Calculated properties

Li9NS3 (Pm-3m) was studied in HLE16, where its median of the energy distribution of optical transitions equals 7.982 eV.